Formula & Symmetry & Case & Method & Remark & Result \\
\hline
Mg2Rh4GaSn & P4/mmm & - & DFT (r2SCAN) & - & room-temperature resistivity 4.2 μΩ·cm \\
Ir2ZnB2 & I4/mmm & - & DFT (r2SCAN) & - & intraband plasma frequency Ω$_p$ 2.9 eV; root-mean-square Fermi velocity 0.54 ×10⁶ m/s; N_↑(E$_F$) + N_↓(E$_F$) 0.12 per eV per atom; dimensionless electron–phonon coupling (EPC) strength λ 0.11; λ$_{tr}$ 0.09; median phonon energy weighted by α_tr²F(ω)/ω 16 meV \\
Ba$_2$GeSe$_4$ & Ama2 & calculated at 600 K & r2SCAN+rVV10 & - & a-axis lattice thermal conductivity of a single 100 nm grain 0.32 W m-1 K-1; κ$_L$ along b in a single 100 nm grain 0.29 W m-1 K-1; intragrain lattice thermal conductivity along c for a grain size of 100 nm 0.33 W m-1 K-1 \\
MgGaAlTe$_4$ & I$\bar{4}$ & - & r2SCAN+rVV10 and r2SCAN & signs depend on the cell's orientation & d14 coefficient 3.2 pC/N; d15 coefficient -0.2 pC/N; d31 coefficient -0.3 pC/N; d36 coefficient 5.7 pC/N \\
PtGaCrO$_6$ & P4$_2$nm & - & DFT (r2SCAN) & - & Cr–O nearest-neighbor distance 1.89 Å; Ga–O nearest-neighbor distance 1.95 Å; Pt–O nearest-neighbor distance 1.95 Å \\
CdI$_2$ & R$\bar{3}$m & calculated at 300 K & r2SCAN+rVV10 & - & phonon thermal conductivity 0.95 W m-1 K-1; phonon thermal conductivity of the isotopically pure crystal 0.95 W m-1 K-1; lattice thermal conductivity of a polycrystal with 100 nm grains 0.81 W m-1 K-1; lattice thermal diffusivity α$_L$ 0.83 mm²/s; ρc_v 1.14 MJ/(m³ K); anharmonic phonon linewidth as a percentage of phonon frequency (weighted by heat capacity) 6.3 \\
delta-ZnAu$_2$(CN)$_4$ & - & - & DFT (r2SCAN) & - & vib. free energy (50 K) 91 meV per atom; vib. free energy (100 K) 87 meV per atom; vib. free energy (200 K) 70 meV per atom; vib. free energy (298 K) 46 meV per atom; vib. free energy (600 K) -64 meV per atom; vib. free energy (1000 K) -260 meV per atom \\
LaYS$_3$ & Pnma & - & DFT (r2SCAN) & - & vib. free energy (50 K) 34 meV per atom; vib. free energy (100 K) 31 meV per atom; vib. free energy (200 K) 14 meV per atom; vib. free energy (298 K) -14 meV per atom; vib. free energy (600 K) -140 meV per atom; vib. free energy (1000 K) -368 meV per atom \\